At the GGA-PBEsol level, Li2TlAsI6 [R-3] shows a harmonic mean of the directional hole effective masses of 0.400 m_e, a Hill shear modulus of 7.99 GPa, a VRH-averaged elastic modulus E of 19.90 GPa, an elastic stiffness coefficient c11 of 30.57 GPa and an elastic stiffness coefficient c12 of 9.40 GPa.
According to PET-OMat-S (machine-learned potential), InGa2Sc3N6 [Amm2] has a formation energy per atom of -0.9 eV per atom.
At the WC level, the (110) surface of Sr4Mg5La [P4/mmm] (11.5 Å film) shows an electron work function of 1.6 eV.
According to DFT-LDA, the La3Cu2Sn2 (100) surface [Immm] (4.4 Å film) has a density of states N(E) averaged over approximately EF ± 0.2 eV of 1.000 states/eV per atom and a largest single-site spin moment (m_max) of 0.000 μB.
According to HISS, a two-dimensional structure of SrThBr6 [Pmma] (1 layer) has a calculated smallest valence-to-conduction band gap at the same k-point of 4.302 eV and a harmonic mean of the directional hole effective masses of 0.919 m_e.
At the PET-OMat-S (machine-learned potential) level, the (010) surface of MnAl2 [Fddd] (9.8 Å film) shows a γ_surf of 2.0 J/m2.
According to MS-PBEl, α-Mg2C3 has a volume per atom of 13 Å3/atom.
At the r2SCAN meta-GGA level, the W2NiP3 (100) surface [C2/m] (6.1 Å film) shows an electron work function of 4.6 eV.
At the r²SCAN+rVV10 level, a neutral hydrogen interstitial in CoSe [P-3m1] (36-atom cell) shows a maximum atomic displacement in the host lattice of 0.168 Å.
At the r²SCAN+rVV10 level, an iridium dopant on a rhodium site (site 1 of 5) in Rh12CoNi3 [P4/mmm] (8.33% Ir) shows a density of states N(E) averaged over approximately EF ± 0.4 eV of 1.096 states/eV per atom, a spin polarization near EF of -19.76 % and a largest single-site spin moment (m_max) of 2.102 μB.
At the GGA-PBEsol level, the Nb5Mo4Fe (101) surface [P4/mmm] (9.3 Å film) shows a spin polarization near EF of -2.34 %.
At the WC level, the (11-20) surface of BaSrPd2P2 [P-3m1] (8.3 Å film) shows a density of states N(E) averaged over approximately EF ± 0.2 eV of 0.753 states/eV per atom.
At the HSE06 hybrid DFT level, a gallium dopant on an aluminum site (next to 8 Al, 2 Cu and 2 Ti) in TiAgCuAl9 [P4mm] (1 in 36) shows a density of states N(E) averaged over approximately EF ± 0.4 eV of 0.321 states/eV per atom.
According to TPSSh, RbNaLiAsCl6 [R3] (remark: doubtful: it includes the strain energy of another functional's geometry) has an enthalpy of mixing ΔH_mix from the R-3 end members RbLi2AsCl6 and RbNa2AsCl6 of 5.693 meV per atom.
According to HSE06 hybrid DFT, a thin (100)-oriented layer of FePtNi (about 8 Å thick (on the ordered crystal's own axes)) has an electron work function of 4.7 eV.
At the GGA-PBEsol level, the PbS2 (001) surface [Pnnm] (10.9 Å film) shows a γ_surf of 0.3 J/m2.